Calculated properties

Formula; Symmetry; Case; Functional; Density of states within about 0.4 eV of the Fermi level [states/eV per atom]
rhombohedral MoAl5; No. 167; vanadium substituting for Mo, site fraction 1/8; DFT (PBEsol); 0.251
rhombohedral La3Y5S8; No. 166; neutral Vac_{La}, calculated in a cell of 32 atoms; DFT (PBEsol); 0.420
tetragonal RuNi6Zn; No. 123; neutral H_{i}, calculated in a cell of 32 atoms; r2SCAN+rVV10; 1.258
tetragonal Sc2RuNi; No. 123; Au_{Ni}, site fraction 1/8; DFT (PBEsol); 0.452
tetragonal Sc5In2Al; No. 139; neutral Sc_{i}, calculated in a cell of 32 atoms; DFT (PBEsol); 1.138
rhombohedral Zr2Nb3Fe; No. 166; -; DFT (r2SCAN); 0.857
tetragonal WGe2; No. 139; Ti_{W}, site fraction 1/9; hybrid DFT (HSE06); 0.217
Ta4WMo3; Pmmm; neutral Mo vacancy (site 1 of 2), 32-atom cell; DFT (r2SCAN); 0.812